Simulation summary

| formula | symmetry | functional | platinum electric field gradient (Vzz) [×10²¹ V/m²] | platinum electric field gradient (EFG) asymmetry parameter |
|---|---|---|---|---|
| Y-Mg-Pt compound YMg4Pt | Pmma | DFT-r2SCAN | -7.70 | 0.60 |